Computed values

With PET-OMAD-S (machine-learned potential), we obtain for Cu₃Ag₃Al₂ in P6̄2m a bulk modulus B of 117 GPa.